Computed values

crystal & system & method & remark & result \\
\hline
O interstitial at the asymmetric Σ75 (3 $\bar{4}$ 0)/(2 $\bar{1}$1 10) GB (θ = 52.2°) in CsCl-structured NiAl & site ranked 3 of 141 by stability with a machine-learned interatomic potential (1 = most stable), 0.81 solute atoms/nm² & RPBE & not checked against measurements; counted from an added atom in the bulk, though it's lower there on a host's site; may depend on the cell's size & segregation energy from an interstitial site in bulk NiAl (negative if bound) -1.71 eV \\
B interstitial at the coincidence-lattice interface between NiAl(110) and N-terminated wurtzite AlN(000$\bar{1}$) & most stable interstitial site that displaces no host atom, one solute atom per 0.93 nm², matched at 8:11 surface cells, rotated by 12.4°, AlN strained by 3.7% and -2.7% & r2SCAN & not checked against measurements; an idealized interface, with no sites tried inside the AlN & ΔE for moving the solute from an interstitial site in bulk NiAl to the segregation site (negative = downhill) -2.32 eV \\